Computed values

| Crystal | Case | Theory | Remark | Result |
|---|---|---|---|---|
| B4 zinc monoxide | Mo_Zn, charge +4, atom: O with 1 Mo at 1.81 Å and 2 Zn at 2.17 Å, 1.8 Å from the defect | r2SCAN ΔSCF | such values missed their lab check | initial-state contribution to the O 1s core-level shift relative to the perfect crystal 3.36 eV |
| hydroxyl-covered monoclinic HfO2(-111) with OH densities of 2.3 nm⁻² (terminal) and 2.3 nm⁻² (bridging) | O atom (in C9H17HfN2O3; bonded to 2 O) of the adsorbed product of the step O-Hf(C5H5)(NMe2)2* + O3 → O-Hf(C5H5)(NMe2)(NMeCH2-OOOH)* (earlier: HfCp(NMe2)3 binds at O-H and loses NMe2 as HNMe2), adsorbed at an areal density of 0.76/nm² | r2SCAN ΔSCF on r2SCAN+rVV10 geometries | not checked against measurements; the product may have lower forms | initial-state part of the O 1s shift (relative to O bonded to 2 O in gaseous O3) -4.53 eV |
| bare hexagonal La2O3(0001) | surface O atom (bonded to 6 La; 1.9 Å below the adsorbate-free surface's top heavy atom) beside the adsorbed product of the step Hf(NMe2)4 → Hf(NMe2)3* + NMe2*, coverage 0.83 per nm² | r2SCAN ΔSCF on r2SCAN+rVV10 geometries | its lab check passed, but had no case like this; the substrate's O line converged slowly; the product may have lower forms | O 1s XPS shift due to initial-state effects, measured from the substrate's own peak 0.04 eV |
| amorphous SiO2 with 4.1 OH per nm² | O atom (in a molecule with no bond to the surface; bonded to H and O; donating an H bond to O; one of 2 alike) of intact adsorbed H2O2, coverage 0.69 per nm² | r2SCAN ΔSCF on r2SCAN+rVV10 geometries | its lab check passed, but had no case like this; one small patch, and a learned potential made the glass; the surface is metastable, as it has a lower form | O 1s XPS shift due to initial-state effects, measured from the substrate's own peak 1.23 eV |
| amorphous InGaZnO4 surface at a coverage of 6.9 OH per nm² | O atom (in ClMoO2; bonded to Mo; accepting an H bond from O; one of 2 alike) of the adsorbed product of the step O-H* + MoO2Cl2 → O-MoO2Cl* + HCl, adsorbed at an areal density of 0.86/nm² | r2SCAN ΔSCF on r2SCAN+rVV10 geometries | not checked against measurements; one small patch, and a learned potential made the glass; the surface is metastable, as it has a lower form; the product may have lower forms | O 1s CLS in the initial-state approximation, relative to O bonded to Mo in isolated MoO2Cl2 molecules -1.19 eV |
| surface-hydroxylated (0001) α-Al2O3 (areal density of bridging OH = 15.3 nm⁻²) | O atom (bonded to Mo; accepting an H bond from O) of intact adsorbed MoOCl4, adsorbed at an areal density of 0.73/nm² | r2SCAN ΔSCF on r2SCAN+rVV10 geometries | its lab check passed, but had no case like this; a bond of the surface opens | O 1s XPS shift due to initial-state effects, measured from the substrate's own peak 3.14 eV |
| bare Ru(0001) slab | O atom (bonded to C and Si) of intact adsorbed Si(OEt)4, adsorbed at an areal density of 0.99/nm² | r2SCAN ΔSCF on r2SCAN+rVV10 geometries | not checked against measurements | initial-state part of the O 1s shift (relative to O bonded to C and Si in gaseous Si(OEt)4, after adding the adsorbate-free surface's work function) 2.67 eV |
| pristine p(2×2)-reconstructed Ge(100) with buckled dimers | O atom (bonded to H and C, and to Ge of the surface) of intact adsorbed MeOH, adsorbed at an areal density of 0.78/nm² | r2SCAN ΔSCF on r2SCAN+rVV10 geometries | not checked against measurements | initial-state part of the O 1s shift (relative to O bonded to H and C in gaseous MeOH) 2.93 eV |
| bare Si(100), with buckled dimers (p(2×2)) | O atom (bonded to C; O-C 1.18 Å) of intact adsorbed Co(CO)3(NO), coverage 0.85 per nm² | r2SCAN ΔSCF on r2SCAN+rVV10 geometries | not checked against measurements | O 1s CLS in the initial-state approximation, relative to O bonded to C in isolated Co(CO)3(NO) molecules -0.74 eV |
| SiO2 on (001) silicon under 1.5% in-plane biaxial compression | O atom (bonded to 2 Si at 1.61 to 1.63 Å with an angle of 166°; 1.6 Å from the defect's centre; 0.4 Å into the amorphous SiO2 from the interface) at a Si dangling bond (backed by two Si and one O) (charge 0; spin moment 1 μB; 0.8 Å into the Si from the interface) in a stack | PBEsol ΔSCF on HSE06 geometries | atoms' shifts narrowly missed their lab check; one small model of the interface | initial-state contribution to the O 1s core-level shift relative to the mean line position inside defect-free amorphous SiO2 0.20 eV; core-hole screening part of the oxygen 1s XPS peak shift from the mean position inside the defect-free amorphous SiO2 layer -1.22 eV |
| ZrO2(-111) (monoclinic, hydroxylated, bridging OH at 4.5 nm⁻²) | O atom (in HO2; bonded to O, and to 2 Zr of the surface; accepting an H bond from O) of reacted H2O2 (split into HO2 (on Zr) and H (on O)), adsorbed at an areal density of 0.75/nm² | r2SCAN ΔSCF on r2SCAN+rVV10 geometries | its lab check passed, but had no case like this; other products may be lower | O 1s XPS shift due to initial-state effects, measured from the substrate's own peak 1.69 eV |
| Si0.5Ge0.5(100)-(2×1), with one H on each dimer atom | O atom (in ClMoO2; bonded to Mo; one of 2 alike) of the adsorbed product of the step Si-H* + MoO2Cl2 → Si-MoO2Cl* + HCl, coverage 0.82 per nm² | r2SCAN ΔSCF on r2SCAN+rVV10 geometries | not checked against measurements; one random arrangement of the alloy; the product may have lower forms | O 1s CLS in the initial-state approximation, relative to O bonded to Mo in isolated MoO2Cl2 molecules -0.87 eV |